| Formula | Space group | Theory | Remark | ΔE_mix vs. Cm W3Se5Te and Cm W3S5Te [meV atom⁻¹] |
|---|---|---|---|---|
| W3Se2S3Te | Cm, #8 | HSE06+D3(BJ) | doubtful: it includes the strain energy of another functional's geometry | -4.545 |